Simulation summary

an unsupported 16-cation-layer slab model of the rutile (P42/mnm) SnO<sub>2</sub> (001) surface (bare surfaces) was studied in r2SCAN+rVV10 (remark: not checked against measurements), where its spacing between cation layers 7 and 8 (counted from the surface, mean of both faces) equals 1.584 Å and its spacing between cation layers 8 and 9 (counted from the surface, mean of both faces) equals 1.616 Å. a free-standing (101) slab of polar orthorhombic (Pca21) Hf<sub>0.5</sub>Zr<sub>0.5</sub>O<sub>2</sub> with 8 cation layers (polar along c, Hf and Zr ordered in alternate layers, after adsorption of 5 H<sub>2</sub>O on each face of the 37 Å² cell) was studied in r2SCAN+rVV10 (remark: not checked against measurements), where its spacing between cation layers 7 and 8 (counted from the polarization's positive face) equals 1.840 Å.